## InTaO4 (space group #63)
GGA-PBEsol results
elastic Debye temperature θD: 308.6 K